formula & space group & case & functional & ΔH$_f$ [eV/atom] & experimental value \\
\hline
Sn$_2$Ge & C2/m & - & r2SCAN & 0.03 & - \\
Cs3AgI2 & P-3m1 & - & r2SCAN & -1.12 & - \\
orthorhombic MoCaO$_3$ & - & - & r2SCAN+U & -2.63 & formation enthalpy = -296 kcal/mol, or -2.57 eV/atom (298 K) \\
LaW2As5 & P21/m & - & r2SCAN+rVV10 & -0.35 & - \\
Fe$_{12}$Bi$_{11}$NaK$_4$O$_{38}$ & F-43m & - & HSE06+D3 & -1.42 & - \\
Y12FeCo4Pb & Immm & - & r2SCAN & -0.16 & - \\
Ta$_5$B$_3$ & Cmcm & - & r2SCAN & -0.67 & - \\
Co$_9$Si & R-3m & - & r2SCAN & -0.09 & - \\
V$_3$Te$_2$Se & Cmcm & - & r2SCAN+rVV10 & -0.75 & - \\
BaTlF$_5$ & Pbcm & - & r2SCAN+rVV10 & -2.98 & - \\
WNbSrTe$_5$ & P2$_1$/m & - & r2SCAN & -0.67 & - \\
CuAuGeSe3 & Fdd2 & - & r2SCAN+rVV10 & -0.19 & - \\
SnCdSr & P6$_3$mc & - & r2SCAN+rVV10 & -0.65 & - \\
PtZr$_2$Sb$_4$ & P2$_1$/m & - & r2SCAN+rVV10 & -0.67 & - \\
In$_2$GeSe$_5$ & Cmc2$_1$ & - & r2SCAN+rVV10 & -0.51 & - \\
NaSnSiN3 & Cc & no spin & r2SCAN+rVV10 & -0.66 & - \\
CaCu2O3 & C2/c & - & r2SCAN+U & -1.61 & - \\
WIrAg$_2$O$_6$ & P2$_1$/m & - & r2SCAN & -1.15 & - \\
BaIn2BiSb & Pnma & - & r2SCAN+rVV10 & -0.62 & - \\
BeCN$_2$ & P6$_3$cm & - & r2SCAN+rVV10 & -0.65 & - \\
Ga$_4$Si & Pmma & - & r2SCAN & 0.12 & - \\
Bi$_2$Se$_3$ & R-3c & - & r2SCAN+D4 & -0.37 & Bi2Se3 (R-3m): formation enthalpy = -33.5 kcal/mol (298 K, high-temperature calorimetry) \\
NbAlInSe$_5$ & C2 & - & r2SCAN+rVV10 & -0.87 & - \\
ZnRh2SiS6 & I41/amd & - & r2SCAN+rVV10 & -0.74 & - \\